clean GaN(0001̄) 2x2, Ga adatom model, reaction NH3(g) → NH2* + H* (dissociative adsorption; NH2 goes to the Ga adatom and H to the N rest atom) at an adatom and the nearest rest atom (bare Ga and bare N), 1.05 nm² cell / r²SCAN+rVV10 / length of the new N-Ga bond in the product 1.84 Å / length of the new H-N bond in the product 1.02 Å